DFT results

We ran HSE on As_In point defect close to the HfO2/InAs(001) interface, In-terminated on the InAs side (6.7 Å into the InAs from interface 2, the lower cation-terminated (001) face of InAs against HfO2, at a site bonded to 4 As) (remark: one site in one model; this method missed its lab check) and found that its isotropic As-75 hyperfine coupling of the atom with the most spin (charge state +1) is 224.3 MHz.